Computed values

Formula  Symmetry  System  Functional  Remark  Isotope shift of the harmonic wavenumber (¹⁵N in place of ¹⁴N at the defect's N) [cm-1]  Isotope shift of the harmonic wavenumber (¹⁰B in place of ¹¹B at the defect's B) [cm-1]  Isotope shift of the harmonic wavenumber (¹⁵N in place of ¹⁴N at an N 1.30 Å from the defect's N) [cm-1]
wurtzite aluminum nitride  No. 186  B–N complex (B_{Al}–N_{i}), charge +3, Cs symmetry, local vibrational mode: the highest of 5, shared by the defect's N and B  r2SCAN  the structure may be metastable in r2SCAN  -28.0  9.6  -9.8